r2SCAN+U run on Cr₂P₅O₁₆ [P2/c] finished: bulk modulus = 46 GPa